DFT results

BaCaBiF in P4/nmm, tetragonal | SCAN+rVV10 | E_f: -2.19 eV/atom